cubic Er2Ge2O7 (erbium digermanate) [Fd-3m] by a fit to the RPA's screening (on r2SCAN's bands) => range-separation parameter μ 1.47 Å⁻¹
Sr3Al2O6 [C2/c] by a fit to the RPA's screening (on r2SCAN's bands) => range-separation parameter μ 1.38 Å⁻¹
monoclinic MgTe3Zn2 [Cc] by a fit to the RPA's screening (on r2SCAN's bands) => range-separation parameter μ 1.14 Å⁻¹
tetragonal Ag2BeS4Sn [I-4] by a fit to the RPA's screening (on r2SCAN's bands) => range-separation parameter μ 1.27 Å⁻¹
Cd(C4H4N2)(SCN)2 [P21/m] by a fit to the RPA's screening (on r2SCAN's bands) => range-separation parameter μ 1.27 Å⁻¹
tetragonal Ag2P2Si [I-42d] by a fit to the RPA's screening (on r2SCAN's bands) => range-separation parameter μ 1.32 Å⁻¹
monoclinic CsNb3O8 [P21/m] by a fit to the RPA's screening (on r2SCAN's bands) => range-separation parameter μ 1.32 Å⁻¹
monoclinic AgNbO3 (silver niobium oxide) [C2/m] by a fit to the RPA's screening (on r2SCAN's bands) => range-separation parameter μ 1.36 Å⁻¹
In4Sb2Se9 [P21/m] by a fit to the RPA's screening (on r2SCAN's bands) => range-separation parameter μ 1.19 Å⁻¹
orthorhombic BaGaLaO4 [P212121] by a fit to the RPA's screening (on r2SCAN's bands) => range-separation parameter μ 1.40 Å⁻¹
monoclinic Al2Se3 (aluminium selenide) [Cc] by a fit to the RPA's screening (on r2SCAN's bands) => range-separation parameter μ 1.18 Å⁻¹
monoclinic F2O2Sr2 [C2/m] by a fit to the RPA's screening (on r2SCAN's bands) => range-separation parameter μ 1.45 Å⁻¹
tetragonal CdF4In2 [I4/mmm] by a fit to the RPA's screening (on r2SCAN's bands) => range-separation parameter μ 1.23 Å⁻¹
rhombohedral Ag3BiSe3 [R3c] by a fit to the RPA's screening (on r2SCAN's bands) => range-separation parameter μ 1.25 Å⁻¹
tetragonal Ag2BeGeSe4 [I-4] by a fit to the RPA's screening (on r2SCAN's bands) => range-separation parameter μ 1.23 Å⁻¹
orthorhombic GeSe6Si2 [Ibam] by a fit to the RPA's screening (on r2SCAN's bands) => range-separation parameter μ 1.16 Å⁻¹
calcium magnesium disilicate diopside by a fit to the RPA's screening (on r2SCAN's bands) => range-separation parameter μ 1.45 Å⁻¹
orthorhombic InSbSe3 [Cmc21] by a fit to the RPA's screening (on r2SCAN's bands) => range-separation parameter μ 1.20 Å⁻¹
trigonal ordered Mg0.8Cd0.2Se [P3m1] by a fit to the RPA's screening (on r2SCAN's bands) => range-separation parameter μ 1.14 Å⁻¹
orthorhombic IrPTe [Pbca] by a fit to the RPA's screening (on r2SCAN's bands) => range-separation parameter μ 1.38 Å⁻¹
tetragonal BeS5Zn4 [I-4] by a fit to the RPA's screening (on r2SCAN's bands) => range-separation parameter μ 1.29 Å⁻¹
chalcopyrite CuGaTe2 [I-42d] by a fit to the RPA's screening (on r2SCAN's bands) => range-separation parameter μ 1.18 Å⁻¹
InAsO3 [Pnma] by a fit to the RPA's screening (on r2SCAN's bands) => range-separation parameter μ 1.40 Å⁻¹
Sr3Ga4O9 [P-1] by a fit to the RPA's screening (on r2SCAN's bands) => range-separation parameter μ 1.35 Å⁻¹
monoclinic O5Y2Zr [C2/c] by a fit to the RPA's screening (on r2SCAN's bands) => range-separation parameter μ 1.41 Å⁻¹
rhombohedral B2CaO6Ti [R-3] by a fit to the RPA's screening (on r2SCAN's bands) => range-separation parameter μ 1.43 Å⁻¹
hexagonal HgRb6Se4 [P63mc] by a fit to the RPA's screening (on r2SCAN's bands) => range-separation parameter μ 1.12 Å⁻¹
orthorhombic Zn2SiO4 (zinc orthosilicate) [Pbca] by a fit to the RPA's screening (on r2SCAN's bands) => range-separation parameter μ 1.39 Å⁻¹
monoclinic C3GaNSi3 [Pm] by a fit to the RPA's screening (on r2SCAN's bands) => range-separation parameter μ 1.43 Å⁻¹
monoclinic GeNa3Te3 [P21/c] by a fit to the RPA's screening (on r2SCAN's bands) => range-separation parameter μ 1.06 Å⁻¹
orthorhombic AlNOZn [Pmc21] by a fit to the RPA's screening (on r2SCAN's bands) => range-separation parameter μ 1.41 Å⁻¹
monoclinic Ag4CdS7Si2 [Cc] by a fit to the RPA's screening (on r2SCAN's bands) => range-separation parameter μ 1.27 Å⁻¹